initially clean β-Si₃N₄(101̄0) surface after adsorption of 6.8 HF molecules per nm², periodic surface cell, 1.32 nm² in area
functional: r2SCAN+rVV10
remark: a rebuilt layer, which a real surface needn't reach; from a provisional projection
⟨ICOHP⟩ of intact Si–N back bonds before modification (lifted surface Si bearing 2 added F): -8.42 eV
average ICOHP(Si–N) after modification over the back bonds that remain intact for a lifted surface Si bound to 2 added F: -8.32 eV